Computed values

Compound; Case; Method; Remark; Result
monoclinic (P21/c) Hf0.5Zr0.5O2 with Sc on 6.25% of the cation sites and compensating vacancies on 1.56% of the O sites; clamped to the polar phase's (001) plane at -2% biaxial strain, in its own lowest orientation, one quasi-random Hf15Zr15Sc2O63 cell; PBEsol; not checked against measurements; "shortest edge of the pseudocubic cell 4.933 Å; middle edge of the pseudocubic cell 5.128 Å; longest edge of the pseudocubic cell 5.364 Å"
gaseous Rh(Me-amd)2⁻; singlet, anion of: bis(N,N'-dimethylacetamidinato)rhodium; ωB97X-D3(BJ); -; "Hirshfeld charge on the Rh atom 0.05 e; Hirshfeld charge on each N,N'-dimethylacetamidinato ligand -0.52 e"
amorphous MoO3 with an OH density of 4.1 nm⁻², as a model of native Mo oxide; full inhibitor layer of trimethoxy(propyl)silane (bound by Si(nPr)(OMe)3 → SiC5H13O2* + CH3O*), A = 1.46 nm², θ = 1.4 molecules nm⁻²; optB88-vdW//r2SCAN+rVV10; "r2SCAN+rVV10 missed its lab check on layers' densities and losses; not fully relaxed; one patch of a glass that a learned potential made; the reference surface relaxed to a lower form"; "mean reaction energy per molecule -1.33 eV; reaction energy of putting back the most weakly held molecule -1.53 eV"
an O vacancy with added H near the interface of amorphous SiO2 on amorphous InGaZnO4 (model 2); 6.6 Å into the amorphous InGaZnO4 from interface 1; HSE06; "one site in one model; one charge is only metastable; the glass itself may hold the carrier; the passivant doesn't stay bonded at the defect; includes a wider rearrangement of the stack; its depth differs with its charge; this method missed its lab check"; transition level above valence band of amorphous InGaZnO4 (+3/+1) 2.90 eV
amorphous InGaZnO4 (cooled at 3 K/ps); O atom (bonded to 2 In and 1 Ga at 1.88 to 2.19 Å), defect-free, quenched sample 7; r²SCAN; "such values missed their lab check; a learned potential made the glass; the sign means little, as η is near 1"; "quadrupole coupling C_Q of ¹⁷O -5.30 MHz; field-gradient asymmetry η 0.95"
amorphous Al2O3 with 7.2×10¹⁴ OH/cm²; "Mo(CO)6 adsorbed on a full inhibitor layer of acetic acid (bound by AcOH + OH* → C2H3O2* + H2O; 5.4 per nm²), 1.11 nm² surface unit cell"; r2SCAN+rVV10; "not checked against measurements; one patch of a glass that a learned potential made; the reference layer relaxed to a lower form; the slab has a lower form"; molecular adsorption energy (negative if bound) -0.57 eV
amorphous phase of In-Ga-Zn-O with 3:1:2 cation stoichiometry; "Ga atom (neighbours O at 1.83, 1.84 and 1.85 Å; H at 1.60 Å; nearest metal Ga at 3.10 Å; 1.6 Å from the defect) at an O vacancy holding two H (charge +2; as one H on metal and a hydroxyl; the missing O was bonded to 2 In and 1 Ga; nearest metals Ga at 1.8 Å, In at 2.2 Å, In at 2.4 Å, Ga at 3.4 Å and Zn at 3.5 Å)"; HSE06 ΔSCF on r2SCAN geometries; "not checked against measurements; a learned potential made the glass; without the cell's charged background, about 0.2 eV higher per unit of positive charge"; core-level Ga 2p binding-energy shift (relative to its element's mean in the defect-free film) 0.51 eV
(2×2)-O/Ru(0001) (0.25 ML, hcp hollow); "C atom (in C7H9; bonded to H and 2 C, and to Ru of the surface; C-C 1.43 to 1.45 Å, C-surface Ru 2.23 Å; one of 3 alike) of the adsorbed product of the step Ru(EtCp)2 → Ru(EtCp)* + EtCp*, θ = 0.99 nm⁻²"; PBEsol ΔSCF on r2SCAN+rVV10 geometries; "not checked against measurements; the product may have lower forms"; core-level C 1s binding-energy shift (relative to C bonded to H, 2 C and Ru in gaseous Ru(EtCp)2, 1.43, 1.43 and 2.18 Å from its heavy neighbours, after adding the adsorbate-free surface's work function) -0.39 eV
a-Ga-Zn-O (cation ratio Ga:Zn = 1:2); "Ga atom (with a share of the trapped electrons; neighbours O at 1.91, 1.98, 2.05 and 2.27 Å; nearest metal Ga at 2.56 Å; 1.57 Å from the defect) at an O vacancy (charge 0; the missing O was bonded to 2 Ga and 1 Zn; nearest metals Ga at 1.6 Å, Ga at 1.6 Å, Zn at 2.9 Å, Zn at 3.4 Å and Zn at 3.4 Å)"; r2SCAN ΔSCF; "not checked against measurements; a learned potential made the glass; includes a lasting rearrangement of the glass"; core-level Ga 2p binding-energy shift (relative to its element's mean in the defect-free film) 0.07 eV
wurtzite Zn0.67Mg0.33O alloyed with Sr at 4.17% of the cation sites; stress-free, Zn30Mg16Sr2O48 SQS supercell, one configuration; r2SCAN+rVV10; not checked against measurements; "lattice constant a 3.272 Å; lattice constant c 5.175 Å"
third transition state for Si–N bond breaking in silicon nitride wet etching by aqueous OH⁻ (cluster model SiF3-NHSiH3); "3 further explicit waters, etchant at 1 mol/L, associative path; at this point: H transfer"; ωB97M-V/SMD//B3LYP-D4; -; "Si-N Wiberg bond order (bond to the leaving group) 0.40; intrinsic atomic orbital charge on the central Si 1.97 e; intrinsic atomic orbital charge on the leaving N -0.96 e"
a-In-Zn-O (cation ratio In:Zn = 5:1); "In atom (bonded to 5 O; 3.64 Å from the defect) at interstitial H (charge +1; as a hydroxyl; nearest metals In at 2.6 Å, In at 2.7 Å, In at 2.9 Å, In at 3.0 Å and In at 3.2 Å)"; HSE06 on r2SCAN geometries; "such values missed their lab check, which had only other elements; a learned potential made the glass"; quadrupole coupling C_Q of ¹¹⁵In -203 MHz